First-principles data

## Ge$_{3}$TeSe$_{2}$ (P3m1, #156)
r2SCAN+rVV10 results
vibrational free energy (50 K): 20 meV/atom
vibrational free energy (100 K): 14 meV/atom
vibrational free energy (200 K): -13 meV/atom
vibrational free energy (298 K): -52 meV/atom
vibrational free energy (600 K): -215 meV/atom
vibrational free energy (1000 K): -491 meV/atom

## SnNbMoO6 (P42nm)
r2SCAN+U results
vibrational free energy (50 K): 69 meV/atom
vibrational free energy (100 K): 68 meV/atom
vibrational free energy (200 K): 61 meV/atom
vibrational free energy (298 K): 46 meV/atom
vibrational free energy (600 K): -34 meV/atom
vibrational free energy (1000 K): -196 meV/atom